[transition-state theory on ωB97M-V//r2SCAN+rVV10] amorphous SiO2 film surface with an areal OH density of 4.1/nm², bis(ethylcyclopentadienyl)ruthenium adsorbed on a full inhibitor layer of benzotriazole (bound by benzotriazole + OH* → C6H4N3* + H2O; 2.1 per nm²), 1.45 nm² cell (remark: not checked against measurements; one patch of a glass that a learned potential made; the slab has a lower form; with estimated vibrations): Arrhenius activation energy E_a,des for desorption of the intact molecule, T = 250 °C = 1.08 eV, base-10 logarithm of the rate constant for desorption of the intact molecule in s⁻¹ at 150 °C = 5.3, base-10 logarithm of the rate constant for desorption of the intact molecule in s⁻¹ at 250 °C = 7.8, base-10 logarithm of the rate constant for desorption of the intact molecule in s⁻¹ at 350 °C = 9.5
[r2SCAN+rVV10] atomic S adsorbed on bare monoclinic ZrO2(-111), coverage 0.75 per nm² (remark: not checked against measurements): E_ad (negative values indicate attraction to the surface) = -2.73 eV
[optB88-vdW//r2SCAN+rVV10] amorphous HfO2 with 6.7 OH per nm², reaction [C4H9S]* + Hf(NEtMe)4 → NEtMe* + [C4H9S]Hf(NEtMe)3 (Hf(NEtMe)4 = tetrakis(ethylmethylamido)hafnium) at a full inhibitor layer of butanethiol (bound by BuSH + OH* → C4H9S* + H2O; 3.3 per nm²), less one molecule per cell,, 1.19 nm² cell (remark: not checked against measurements; an unconfirmed saddle; one patch of a glass that a learned potential made): ΔE_TS (vs. separated reactants) = 0.05 eV, activation barrier from the adsorbed state = 1.54 eV
[r2SCAN meta-GGA] InGaZnO4 (amorphous), Zn atom (bonded to 4 O; to 5 O without the defect; 2.14 Å from the defect) at an O vacancy (charge +2; the missing O was bonded to 2 In and 1 Zn; nearest metals Zn at 2.1 Å, In at 2.2 Å, In at 2.4 Å, Ga at 3.1 Å and Ga at 3.4 Å) (remark: such values missed their lab check; a learned potential made the glass; the sign means little, as η is near 1): nuclear quadrupole coupling constant C_Q of ⁶⁷Zn = -20.9 MHz, quadrupole asymmetry parameter η = 0.99
[rev-vdW-DF2] reaction Ir(CH2CHCH2)3(g) + AlH(CH3)2(g) → IrAl(s) + 11/2 C2H4(g) (remark: this method missed its lab check, putting depositions too far uphill): ZPE-uncorrected reaction energy (electronic energies only) = -1.45 eV, ΔG_rxn (200 °C, each gas at 1 bar) = -3.94 eV, ΔG_rxn (300 °C, each gas at 1 bar) = -4.45 eV, ΔG_rxn (400 °C, each gas at 1 bar) = -4.93 eV
[HSE06 hybrid DFT] wurtzite zinc(II) oxide in P63mc, No. 186, nitrogen in an interstitial position, in its lowest form at each charge (remark: not checked against measurements): minimum eigenvalue of the elastic dipole tensor P(q = +1), electron chemical potential at the VBM (positive for a defect that expands the host) = 12.3 eV, elastic dipole tensor, middle principal component, q = +1, E_F at VBM, positive if the defect expands the lattice = 13.0 eV, largest principal value of the elastic dipole tensor in charge state +1 with the Fermi level at the VBM (positive for lattice expansion) = 15.8 eV
[r2SCAN+rVV10] 2-atom Mn cluster on TiN(111) terminated by a complete NH layer at the positions of the next N layer, lowest heaped or upright form (remark: an idealized termination): d_min(Mn-Mn) in the cluster = 2.55 angstrom, minimum distance to surface N atoms = 2.04 angstrom, Bader charge transfer from the cluster to the support (positive when the cluster loses electrons) = 0.87 e, m_s of the cluster (Hirshfeld, net) = 0.2 μ_B, E_adh, frozen free-cluster reference (positive = bound) = 2.82 eV
[ωB97M-V/SMD//B3LYP-D4 with 12 explicit outer waters and a learned potential's vibrations] aqueous conversion of [MoO2(C6H4O2)(OH)(H2O)]⁻ (octahedral, singlet, ligand bound by 2 phenolic O) to [MoO2(C6H4O2)(OH)]⁻ (trigonal bipyramidal, singlet, ligand bound by 2 phenolic O), balanced by liquid water; ligand, in any protonation state: catecholate (remark: not checked against measurements; unsure by about 10 kJ/mol): change in standard Gibbs free energy at 25 °C = 4.0 kJ/mol
[ωB97M-V without VV10//ωB97X-D3(BJ)] gaseous Mo(O)H2, name: dihydridooxomolybdenum (remark: not checked against measurements): static isotropic electronic polarizability α_iso = 7.28 Å3
[r2SCAN meta-GGA] P at the (11-23)[1-100] symmetric tilt boundary in hexagonal close-packed Ru, 1.21 solute atoms per nm² (remark: this method missed its lab check): solute segregation energy from its most stable site in bulk Ru to the most favourable segregation site (negative for exothermic segregation) = -1.71 eV
[ωB97M-V//ωB97X-D3(BJ)] addition channel of the gas-phase WOCl4 + BCl3 reaction leading to W(BCl2O)Cl5 (remark: not checked against measurements): ΔH of reaction at 298 K = -9.7 kJ/mol, reaction Gibbs free energy (T = 100 °C, p = 1 bar) = 49.2 kJ/mol, reaction Gibbs free energy (T = 200 °C, p = 1 bar) = 66.3 kJ/mol, reaction Gibbs free energy (T = 300 °C, p = 1 bar) = 83.3 kJ/mol, reaction Gibbs free energy (T = 400 °C, p = 1 bar) = 100.3 kJ/mol
[ωB97M-V/C-PCM//B3LYP-D4] the aqueous reaction CH3C(O)OOH + Si(OH)3(SiH2OH) → CH3COOH + Si(OH)3(OSiH2OH), undissociated molecules at 1 mol/L in pure water, no explicit solvent (remark: checked against only a few measurements): free energy of reaction ΔG_r (T = 25 °C) = -586.2 kJ/mol
[HSE06 on r2SCAN geometries] amorphous In-Ga-Zn-O (In:Ga:Zn = 1:3:6), Zn atom (bonded to 4 O at 1.92 to 2.15 Å), defect-free, quenched sample 4 (remark: such values missed their lab check; a learned potential made the glass): nuclear quadrupole coupling constant C_Q of ⁶⁷Zn = 25.5 MHz
[HSE06 on r2SCAN geometries] amorphous In-Ga-Zn-O (In:Ga:Zn = 3:1:1), interstitial H (charge 0; as H on metal; nearest metals Zn at 1.7 Å, Zn at 2.0 Å, In at 2.9 Å, In at 3.0 Å and In at 3.2 Å) (remark: not checked against measurements; a learned potential made the glass; the structure isn't a minimum in HSE06; this form is never the stable one in HSE06): standard deviation of the complete electron paramagnetic resonance line shape from hyperfine coupling to indium, gallium and hydrogen nuclei = 20.1 mT, standard deviation of the full EPR spectrum due to In, Ga and H hyperfine splittings excluding the largest-contributing nucleus = 9.2 mT, normalized participation ratio of the spin density (~170-atom cell) = 0.032
[r2SCAN+rVV10] Si substituting for Ti at the coincidence interface of C54 TiSi2(001) with two sheets of graphene, substituting for Ti 1.6 Å from the interface plane, one antisite atom per 0.59 nm², matched at 1:4 surface cells, rotated by 0.1°, graphene strained by -2.8% and -3.4%, with a the shortest axis and c the longest (remark: not checked against measurements; an idealized interface, with no sites tried inside the graphene): segregation energy relative to a substitutional site in bulk TiSi2 (negative = favorable segregation) = -2.25 eV
[optB88-vdW//rev-vdW-DF2] HCN adsorbed on Rh(111) (remark: the same calculation in rev-vdW-DF2 missed its lab check on binding energies): harmonic Gibbs free energy of adsorption at 10 Pa and 200 °C = -0.20 eV, harmonic Gibbs free energy of adsorption at 10 Pa and 300 °C = 0.06 eV, harmonic Gibbs free energy of adsorption at 10 Pa and 400 °C = 0.31 eV
[r2SCAN+rVV10 with HSE06 band edges] 2H-molybdenum(IV) selenide, substitutional sodium impurity at the molybdenum site (remark: a further charge may be stable; a charge may not be stable): most positive stable charge = 1 e
[binary-encounter-Bethe (BEB) theory on Hartree-Fock orbitals with an ωB97M-V threshold] gaseous Hf(NMe2), name: (dimethylamido)hafnium (remark: not checked against measurements; Hartree-Fock's electronic state may differ from DFT's): peak electron-impact total ionization cross section (TICS) = 14.1 Å², electron energy at the peak of the ionisation cross section = 60 eV
[r2SCAN meta-GGA] LuCd2 in P6/mmm (remark: not checked against measurements; the lattice has imaginary phonons at 295 K in one or more functionals): ballistic conductance per unit area across the (0001) plane = 0.827 ×10¹⁵ S/m², ballistic conductance per unit area across the (10-10) plane = 0.586 ×10¹⁵ S/m², ballistic conductance per unit area across the (11-20) plane = 0.604 ×10¹⁵ S/m², ballistic conductance per unit area across the (10-11) plane = 0.798 ×10¹⁵ S/m², orientation-averaged ballistic conductance per unit area = 0.710 ×10¹⁵ S/m²
[harmonic transition-state theory on r2SCAN+rVV10//rev-vdW-DF2] decomposition SiCl3N(CH3)2* → SiCl2N(CH3)2* + Cl* over Si-terminated IrSi(011), indexed with b < a < c (remark: the same calculation in rev-vdW-DF2 missed its lab check on barriers): decadic logarithm of the forward rate coefficient in s⁻¹ at 200 °C = 8.7, decadic logarithm of the forward rate coefficient in s⁻¹ at 300 °C = 9.3, decadic logarithm of the forward rate coefficient in s⁻¹ at 400 °C = 9.8, common logarithm of the rate constant of the back reaction in s⁻¹ per site, at 300 °C and unit coverages = -9.0, log10 γ at 300 °C, γ = reaction probability per gas-surface collision = 0.0
[r2SCAN ΔSCF on r2SCAN+rVV10 geometries] am-Ta2O5 with a surface OH concentration of 4.7 per nm², O atom (in Cl2HHfO; bonded to H and Hf; accepting an H bond from O) of the adsorbed product of the step O-HfCl3* + H2O → O-HfCl2(OH)* + HCl (earlier: HfCl4 binds at O-H and loses Cl as HCl), coverage 0.79 per nm² (remark: not checked against measurements; one small patch, and a learned potential made the glass; the surface is metastable, as it has a lower form; the product may have lower forms): O 1s core-level shift with respect to O bound to 2 H atoms in gaseous H2O = -3.74 eV, O 1s binding-energy shift excluding final-state relaxation, relative to O coordinated to 2 H in gaseous H2O = -0.63 eV, O 1s final-state shift (screening part only) vs. O bonded to 2 H in H2O(g) = -3.11 eV
[r2SCAN meta-GGA] MgO in Fm-3m, F on O's site, charge +1: mean Bader charge per atom for 6 Mg atoms lying 2.2 Å from the defect center = 1.67 e, mean Bader charge per atom for 9 O atoms lying 2.9 Å from the defect center = -1.66 e
[DD-RSH-CAM] As2Se3 in C2/m, interstitial Si: d_NN(Si–Se) at q = +4 = 2.27 angstrom, d_NN(Si–Se) at q = +2 = 2.22 angstrom, d_NN(Si–Se) at q = 0 = 2.25 angstrom
[rev-vdW-DF2] substitutional Zn at the Co site 0.1 Å below the Co/Si-terminated CoSi(100) surface (remark: this method missed its lab check on pure metals): energy change on moving the impurity to this site from an equivalent site 4.3 Å below the surface = -1.57 eV
[r2SCAN with spin–orbit coupling] TlPdLa in P-62m, No. 189, r2SCAN structure: ballistic conductance per unit area across the (0001) plane = 0.444 ×10¹⁵ S/m², ballistic conductance per unit area across the (10-10) plane = 0.270 ×10¹⁵ S/m², ballistic conductance per unit area across the (11-20) plane = 0.266 ×10¹⁵ S/m², ballistic conductance per unit area across the (10-11) plane = 0.429 ×10¹⁵ S/m²
[PBE0-D3(BJ)/SMD//B3LYP-D4] reaction SiF3-OSiH3 + HF + HCl (aq, Si-O cleavage, SiO2 cluster model), 3 further explicit waters, etchant at 1 mol/L, its parts already together, associative path (remark: this method missed its lab check): Gibbs energy of activation at 25 °C taken as the largest increase from the reactants or any preceding minimum = 47.9 kJ/mol, log10 of the pseudo-first-order Eyring rate constant per bond in s⁻¹ at 25 °C and 1 mol/L preassociated etchant = 4.4
[DFT-LDA] polar orthorhombic (Pca21) ZrO2 with Gd on 3.12% of the cation sites and Nb on 3.12% of the cation sites, stress-free, one quasi-random Zr30GdNbO64 cell (remark: not checked against measurements): K_VRH = 220 GPa, VRH shear modulus = 108 GPa
[RPBE//r2SCAN+rVV10] 2×1-reconstructed Si(100) with each dimer atom terminated by one H, reaction Si-H* + Hf(MeCp)2Me(OMe) → Si-Hf(MeCp)2(OMe)* + CH4 (ligand exchange on a hydrogen-ended surface), 1.18 nm² cell (remark: not checked against measurements): activation energy from the adsorbed state = 1.45 eV, relative energy of the transition state (zero = separated reactants) = 1.93 eV, reverse activation energy from the adsorbed products = 0.92 eV
[DFT (PBEsol)] a 6-atom Al cluster on hydroxylated α-Al2O3(0001), with 15.3 bridging OH per nm², unreacted with the surface (remark: the same calculation in r2SCAN+rVV10 missed its lab check; rests on an intact structure that is metastable against reacting with the surface; the flat form isn't level): energy of the heaped or upright form less the flat-lying form = -1.53 eV
[harmonic transition-state theory on rev-vdW-DF2] N(CH3)2* + CH3OH* → HN(CH3)2* + CH3O* on Mo(110) (remark: this method missed its lab check on barriers): log10 of the forward reaction rate per site in s⁻¹ at unit coverages and 200 °C = 7.6, log10 of the forward reaction rate per site in s⁻¹ at unit coverages and 300 °C = 8.4, log10 of the forward reaction rate per site in s⁻¹ at unit coverages and 400 °C = 9.0, common logarithm of the rate constant of the back reaction in s⁻¹ per site, at 300 °C and unit coverages = 2.4
[DFT-LDA] P21/c HfO2 with 6.25% of the cations replaced by Ti, clamped to the polar phase's (111) plane at 0% biaxial strain, in its own lowest orientation, one quasi-random Hf30Ti2O64 cell (remark: not checked against measurements; the monoclinic phase is strongly distorted): energy relative to the polar o-phase (Pca2_1) film = 44.3 meV per formula unit
[rev-vdW-DF2] reaction Rh(Me-amd)* + H* → Rh* + HMe-amd* on Al/Rh-terminated RhAl(110), HMe-amd: N,N'-dimethylacetamidine, Me-amd: N,N'-dimethylacetamidinate (remark: the saddle is only one stage's, and another may be higher; a lower path, on which other bonds change too, may exist; DFT didn't follow the whole path): breaking Rh-N bond distance at the TS = 2.16 angstrom, transition-state N–H distance for the bond being formed = 1.51 angstrom, absolute value of the transition-state imaginary frequency, frozen slab = 750 cm^-1, transition-state net Bader charge of the adsorbate = -1.03 e, ZPE correction to E_a,fwd = -0.03 eV